Simulation summary

| formula | system | theory | remark | result |
|---|---|---|---|---|
| amorphous In-Zn oxide (In:Zn = 1:3) | Zn atom (bonded to 3 O; to 4 O without the defect; 1.79 Å from the defect) at an O vacancy (charge 0; the missing O was bonded to 2 In and 2 Zn; nearest metals Zn at 1.8 Å, In at 2.2 Å, In at 2.2 Å, Zn at 2.4 Å and Zn at 3.1 Å) | DFT (r2SCAN) | such values missed their lab check; a learned potential made the glass; it may ionize in a larger cell | quadrupole coupling C_Q of ⁶⁷Zn -13.5 MHz; field-gradient asymmetry η 0.73 |
| In-Ga-Zn oxide (amorphous, 1:2:1 metal atomic ratio) | Zn atom (bonded to 4 O; 2.83 Å from the defect) at interstitial H (charge -1; as a hydroxyl; nearest metals Zn at 2.3 Å, Zn at 2.4 Å, Ga at 2.6 Å, Zn at 2.8 Å and Ga at 3.1 Å) | LAK on r2SCAN geometries | such values missed their lab check; a learned potential made the glass; metals trap two of the electrons, and in HSE06 such forms are almost never as stable as charge +1 | quadrupole coupling C_Q of ⁶⁷Zn 20.6 MHz |